Computed values

- Ca2TeSe (P4/mmm): DFT-PBEsol cell volume per atom 26.2 Å³/atom